{"formula": "FrIF", "sg": "I4/mmm", "xc": "r2SCAN+rVV10", "heat of formation [eV per atom]": -1.92}